- Li2Mn3SnO8 (Cmc21): r²SCAN+U oxygen 2p occupation number per atom 5.1, barycentre of the filled part of the O 2p band referenced to the valence band edge Ev -3.62 eV
- Pd5Au6In (Cmmm): r²SCAN indium 5p occupation number per atom 2.2, band center ε_5p − EF of occupied In states -4.32 eV
- Mg4Ir (I4/m): r²SCAN iridium 5d occupation number per atom 8.7, band center ε_5d − EF of occupied Ir states -2.24 eV
- LiTl2AlCl6 (Fm-3m): r²SCAN thallium 6s occupation number per atom 2.0, barycentre of the filled part of the Tl 6s band referenced to the valence band edge Ev -2.48 eV, thallium 6p occupation number per atom 0.7, aluminum 3p occupation number per atom 1.5, chlorine 3p occupation number per atom 5.5, barycentre of the filled part of the Cl 3p band referenced to the valence band edge Ev -1.59 eV
- Sc4IrBi (P21/m): r²SCAN scandium 3d occupation number per atom 1.9, band center ε_3d − EF of occupied Sc states -1.87 eV, iridium 5d occupation number per atom 8.1, band center ε_5d − EF of occupied Ir states -3.17 eV, bismuth 6s occupation number per atom 1.7, band center ε_6s − EF of occupied Bi states -11.62 eV
- La3RhPd2In2Sn (Amm2): r²SCAN tin 5s occupation number per atom 1.3, band center ε_5s − EF of occupied Sn states -7.56 eV, tin 5p occupation number per atom 2.7, band center ε_5p − EF of occupied Sn states -2.50 eV
- EuAg5In (Pnma): r²SCAN europium 5d occupation number per atom 1.7, band center ε_5d − EF of occupied Eu states -2.84 eV, europium 4f occupation number per atom 6.9, band center ε_4f − EF of occupied Eu states -0.38 eV, silver 4d occupation number per atom 9.8, band center ε_4d − EF of occupied Ag states -4.93 eV
- Au2SnBi (Pm): r²SCAN gold 5d occupation number per atom 9.6, band center ε_5d − EF of occupied Au states -4.81 eV, tin 5s occupation number per atom 1.8, band center ε_5s − EF of occupied Sn states -6.88 eV, tin 5p occupation number per atom 2.5, band center ε_5p − EF of occupied Sn states -3.39 eV
- Pd6Au5Sn (Immm): r²SCAN tin 5p occupation number per atom 2.5, band center ε_5p − EF of occupied Sn states -4.33 eV
- YPtAuGa2 (P4/nmm): r²SCAN gallium 4s occupation number per atom 1.2, band center ε_4s − EF of occupied Ga states -7.00 eV, gallium 4p occupation number per atom 2.4, band center ε_4p − EF of occupied Ga states -3.41 eV
- BiRuS (P21/c): r²SCAN bismuth 6s occupation number per atom 1.8, barycentre of the filled part of the Bi 6s band referenced to the valence band edge Ev -10.90 eV, bismuth 6p occupation number per atom 3.0, barycentre of the filled part of the Bi 6p band referenced to the valence band edge Ev -3.01 eV, ruthenium 4d occupation number per atom 7.3, barycentre of the filled part of the Ru 4d band referenced to the valence band edge Ev -2.35 eV
- C7H13N3O3 (P21): r²SCAN+rVV10 carbon 2p occupation number per atom 2.6, barycentre of the filled part of the C 2p band referenced to the valence band edge Ev -5.66 eV, hydrogen 1s occupation number per atom 0.6, barycentre of the filled part of the H 1s band referenced to the valence band edge Ev -5.74 eV, oxygen 2p occupation number per atom 4.7, barycentre of the filled part of the O 2p band referenced to the valence band edge Ev -3.26 eV
- La3Ir3Ga (Cmcm): r²SCAN lanthanum 5d occupation number per atom 2.2, band center ε_5d − EF of occupied La states -2.46 eV, lanthanum 4f occupation number per atom 0.2, band center ε_4f − EF of occupied La states -2.01 eV, iridium 5d occupation number per atom 8.0, band center ε_5d − EF of occupied Ir states -2.47 eV
- La2PtGa3 (Pmm2): r²SCAN gallium 4s occupation number per atom 1.1, band center ε_4s − EF of occupied Ga states -6.53 eV, gallium 4p occupation number per atom 2.2, band center ε_4p − EF of occupied Ga states -2.24 eV
- Y2InSn2 (P4/mbm): r²SCAN yttrium 4d occupation number per atom 2.1, band center ε_4d − EF of occupied Y states -2.24 eV, indium 5s occupation number per atom 1.2, band center ε_5s − EF of occupied In states -5.41 eV, indium 5p occupation number per atom 2.1, band center ε_5p − EF of occupied In states -3.14 eV
- FeNi (Pmma): r²SCAN iron 3d occupation number per atom 6.7, band center ε_3d − EF of occupied Fe states -3.21 eV, nickel 3d occupation number per atom 8.8, band center ε_3d − EF of occupied Ni states -2.41 eV
- Fe2Pd5Au2 (C2/m): r²SCAN iron 3d occupation number per atom 6.4, band center ε_3d − EF of occupied Fe states -3.89 eV, palladium 4d occupation number per atom 9.4, band center ε_4d − EF of occupied Pd states -2.82 eV, gold 5d occupation number per atom 9.7, band center ε_5d − EF of occupied Au states -4.72 eV
- Li4MgTeO6 (C2): r²SCAN tellurium 5s occupation number per atom 0.7, barycentre of the filled part of the Te 5s band referenced to the valence band edge Ev -8.60 eV, tellurium 5p occupation number per atom 1.3, barycentre of the filled part of the Te 5p band referenced to the valence band edge Ev -4.77 eV, oxygen 2p occupation number per atom 5.2, barycentre of the filled part of the O 2p band referenced to the valence band edge Ev -1.84 eV
- Rb2CrF5 (Pnma): r²SCAN+U rubidium 4p occupation number per atom 6.0, barycentre of the filled part of the Rb 4p band referenced to the valence band edge Ev -8.69 eV, chromium 3d occupation number per atom 3.9, barycentre of the filled part of the Cr 3d band referenced to the valence band edge Ev -1.96 eV, fluorine 2p occupation number per atom 5.7, barycentre of the filled part of the F 2p band referenced to the valence band edge Ev -3.28 eV
- Cs2RuO3 (P-62c): r²SCAN+rVV10 cesium 5p occupation number per atom 5.9, barycentre of the filled part of the Cs 5p band referenced to the valence band edge Ev -8.14 eV, ruthenium 4d occupation number per atom 6.0, barycentre of the filled part of the Ru 4d band referenced to the valence band edge Ev -3.32 eV, oxygen 2p occupation number per atom 4.9, barycentre of the filled part of the O 2p band referenced to the valence band edge Ev -3.49 eV
- Mn4P6N12S (I-43m): r²SCAN manganese 3d occupation number per atom 5.3, barycentre of the filled part of the Mn 3d band referenced to the valence band edge Ev -1.94 eV, phosphorus 3p occupation number per atom 1.4, barycentre of the filled part of the P 3p band referenced to the valence band edge Ev -7.64 eV, nitrogen 2p occupation number per atom 4.4, barycentre of the filled part of the N 2p band referenced to the valence band edge Ev -4.44 eV
- ScHfRuIr (F-43m): r²SCAN iridium 5d occupation number per atom 8.0, band center ε_5d − EF of occupied Ir states -3.66 eV
- kotoite-type Cd3(BO3)2: r²SCAN cadmium 4d occupation number per atom 9.9, barycentre of the filled part of the Cd 4d band referenced to the valence band edge Ev -6.72 eV, boron 2p occupation number per atom 1.0, barycentre of the filled part of the B 2p band referenced to the valence band edge Ev -4.89 eV, oxygen 2p occupation number per atom 5.1, barycentre of the filled part of the O 2p band referenced to the valence band edge Ev -3.25 eV
- Sr6Au3Zn (P21/m): r²SCAN gold 5d occupation number per atom 9.9, band center ε_5d − EF of occupied Au states -4.72 eV, zinc 3d occupation number per atom 10, band center ε_3d − EF of occupied Zn states -7.38 eV
- BaEu2PdO5 (P4/mbm): r²SCAN barium 5p occupation number per atom 5.9, barycentre of the filled part of the Ba 5p band referenced to the valence band edge Ev -11.62 eV, europium 5d occupation number per atom 1.2, barycentre of the filled part of the Eu 5d band referenced to the valence band edge Ev -3.05 eV, europium 4f occupation number per atom 6.3, barycentre of the filled part of the Eu 4f band referenced to the valence band edge Ev -1.07 eV
- C9H10HoN3O9 (P-1): r²SCAN+rVV10 nitrogen 2p occupation number per atom 3.3, barycentre of the filled part of the N 2p band referenced to the valence band edge Ev -4.77 eV, hydrogen 1s occupation number per atom 0.5, barycentre of the filled part of the H 1s band referenced to the valence band edge Ev -6.38 eV
- ZrNbGeC (P-3m1): r²SCAN germanium 4p occupation number per atom 2.8, band center ε_4p − EF of occupied Ge states -2.86 eV, carbon 2p occupation number per atom 3.2, band center ε_2p − EF of occupied C states -3.86 eV
- MgIn8Ga2 (Cmmm): r²SCAN indium 5s occupation number per atom 1.3, band center ε_5s − EF of occupied In states -4.76 eV, indium 5p occupation number per atom 1.8, band center ε_5p − EF of occupied In states -3.43 eV, gallium 4s occupation number per atom 1.3, band center ε_4s − EF of occupied Ga states -5.47 eV
- Rb3CaMg2Br9 (P-3m1): r²SCAN+rVV10 rubidium 4p occupation number per atom 6.0, barycentre of the filled part of the Rb 4p band referenced to the valence band edge Ev -9.43 eV, bromine 4p occupation number per atom 5.8, barycentre of the filled part of the Br 4p band referenced to the valence band edge Ev -1.39 eV
- CaUBr6 (C2/c): r²SCAN+rVV10 uranium 6d occupation number per atom 2.2, uranium 5f occupation number per atom 2.8, barycentre of the filled part of the U 5f band referenced to the valence band edge Ev -0.78 eV, bromine 4p occupation number per atom 5.4, barycentre of the filled part of the Br 4p band referenced to the valence band edge Ev -2.56 eV
- La2ZnGa4Al3 (P-4m2): r²SCAN lanthanum 5d occupation number per atom 2.2, band center ε_5d − EF of occupied La states -2.79 eV, lanthanum 4f occupation number per atom 0.2, band center ε_4f − EF of occupied La states -1.52 eV, zinc 3d occupation number per atom 9.9, band center ε_3d − EF of occupied Zn states -7.84 eV
- ZrIrPtCu (Pmmm): r²SCAN copper 3d occupation number per atom 9.7, band center ε_3d − EF of occupied Cu states -3.43 eV